monoclinic Ag$_{3}$AuCuNi$_{3}$Sn$_{4}$ in P2/m, No. 10 | DFT (LDA) (remark: doubtful: it includes the strain energy of another functional's geometry) | Ni$_{3}$Au$_{2}$Ag$_{3}$Sn$_{4}$–Ni$_{3}$Cu$_{2}$Ag$_{3}$Sn$_{4}$ mixing energy (P2/m endmembers as reference) 11.99 meV per atom